Calculated properties

adlayer of NO on the Al termination of NiAl(100), periodic surface cell of 1.0 square nanometres by r²SCAN+rVV10//rev-vdW-DF2 (remark: not checked against measurements; at best metastable in rev-vdW-DF2; lies above a mixture of thinner and denser layers in rev-vdW-DF2) => average E_ads at 10.0 adsorbates/nm², negative for exothermic adsorption -3.58 eV